First-principles data

cubic Mg2PtHg (Fm-3m) by r2SCAN -> density 10.55 g/cm³, energy above competing phases 38 meV/atom, cohesive energy 2.93 eV/atom, states at Fermi level 0.29 per eV per atom
NaFePtO4 (P2/m) by r2SCAN+U -> density 6.40 g/cm³, energy above competing phases 0 meV/atom
monoclinic Mg5Al6O14 (P2/m) by r2SCAN -> density 3.61 g/cm³, energy above competing phases 85 meV/atom, cohesive energy 5.92 eV/atom
BeSbAs (P41212) by r2SCAN -> density 4.95 g/cm³, energy above competing phases 19 meV/atom, cohesive energy 3.19 eV/atom
Zr2Fe (I4/mcm), no spin by r2SCAN -> density 7.10 g/cm³, cohesive energy 5.30 eV/atom, states at Fermi level 0.791 per eV per atom
MgAlGe (P4/nmm) by r2SCAN -> density 3.74 g/cm³, energy above competing phases 139 meV/atom, cohesive energy 3.12 eV/atom, states at Fermi level 0.32 per eV per atom
RhSiSe (Pbca) by r2SCAN+rVV10 -> density 6.87 g/cm³, energy above competing phases 10 meV/atom, cohesive energy 5.12 eV/atom
monoclinic CsHgGaSe3 (C2/c) by r2SCAN+rVV10 -> density 5.75 g/cm³, energy above competing phases 16 meV/atom, cohesive energy 2.95 eV/atom
Na2B14P2O4N15H3 (P-1) by r2SCAN+rVV10 -> density 2.16 g/cm³, energy above competing phases 41 meV/atom, cohesive energy 6.13 eV/atom
triclinic Ti3Po2O10 (P1) by r2SCAN -> density 6.47 g/cm³, energy above competing phases 74 meV/atom, cohesive energy 5.48 eV/atom
orthorhombic AcTaO4 (Pca21) by r2SCAN -> density 9.13 g/cm³, energy above competing phases 17 meV/atom, cohesive energy 7.32 eV/atom
Y2BiSe4 (Imma) by r2SCAN -> density 5.72 g/cm³, energy above competing phases 145 meV/atom, cohesive energy 4.48 eV/atom, states at Fermi level 0.40 per eV per atom
rhombohedral Li3(O2)F (R-3m) by rev-vdW-DF2 -> density 2.40 g/cm³, energy above competing phases 22 meV/atom
orthorhombic TlCuZrSe3 (Cmcm) by r2SCAN -> density 6.84 g/cm³, energy above competing phases -19 meV/atom, cohesive energy 4.24 eV/atom
Ba2CdTe4 (Pc) by r2SCAN+rVV10 -> density 5.88 g/cm³, energy above competing phases 61 meV/atom, cohesive energy 3.56 eV/atom
Hg3In6P5S4 (I-4m2) by r2SCAN+rVV10 -> density 5.59 g/cm³, energy above competing phases 112 meV/atom, cohesive energy 2.98 eV/atom, states at Fermi level 0.18 per eV per atom
cubic Tb2Ni2O7 (Fd-3m) by r2SCAN+U -> density 7.61 g/cm³, energy above competing phases 90 meV/atom
tetragonal AlTiN2 (P4/mmm) by r2SCAN+rVV10 -> density 4.76 g/cm³, energy above competing phases 257 meV/atom, cohesive energy 6.16 eV/atom, states at Fermi level 0.25 per eV per atom
Ce2O2Se (Pnnm) by r2SCAN -> density 6.55 g/cm³, energy above competing phases -85 meV/atom, cohesive energy 6.55 eV/atom
Rb2Mo3O9(TeO3) (P31c) by r2SCAN -> density 4.55 g/cm³, energy above competing phases -3 meV/atom, cohesive energy 5.06 eV/atom
rhombohedral Tc4Os4CN (R-3m) by r2SCAN -> density 15.91 g/cm³, energy above competing phases 99 meV/atom, cohesive energy 7.01 eV/atom, states at Fermi level 0.38 per eV per atom
rhombohedral Sc8O7N (R-3m) by r2SCAN -> density 4.57 g/cm³, energy above competing phases 74 meV/atom, cohesive energy 6.59 eV/atom, states at Fermi level 0.38 per eV per atom
orthorhombic Li2BeGeS4 (Pna21) by r2SCAN -> density 2.52 g/cm³, energy above competing phases 8 meV/atom, cohesive energy 3.91 eV/atom
orthorhombic WMoSe3S (Pmn21) by r2SCAN+rVV10 -> density 7.58 g/cm³, cohesive energy 5.01 eV/atom
KCdWTe2Cl3 (P3) by r2SCAN+rVV10 -> density 5.26 g/cm³, cohesive energy 3.54 eV/atom
trigonal ScNbTe3 (P3m1) by r2SCAN+rVV10 -> density 6.38 g/cm³, energy above competing phases 169 meV/atom, cohesive energy 4.53 eV/atom
monoclinic MgTaVIr3Sb3 (Cm) by r2SCAN -> density 11.37 g/cm³, energy above competing phases 4 meV/atom, cohesive energy 5.41 eV/atom
monoclinic Pb4Fe2Cr3Sb3O16 (Cm) by r2SCAN+U -> density 6.80 g/cm³, energy above competing phases 129 meV/atom
trigonal Mo4ReN3 (P3m1) by r2SCAN -> density 11.17 g/cm³, energy above competing phases 34 meV/atom, cohesive energy 5.93 eV/atom, states at Fermi level 0.35 per eV per atom
Ti4C3S (P63/mmc) by r2SCAN -> density 4.77 g/cm³, energy above competing phases 11 meV/atom, cohesive energy 6.76 eV/atom, states at Fermi level 0.20 per eV per atom
gamma-indium monoselenide by r2SCAN+rVV10 -> density 5.47 g/cm³, energy above competing phases -42 meV/atom, cohesive energy 3.33 eV/atom [experimental value: density = 5.53 g/cm³ (rhombohedral)]
monoclinic gallium oxide (C2/c) by r2SCAN -> density 6.01 g/cm³, cohesive energy 4.90 eV/atom [experimental value: Ga2O3 (C2/m): cohesive energy = 4.94 eV per atom (heats of formation); Ga2O3 (α, R-3c): density = 6.4 g/cm³]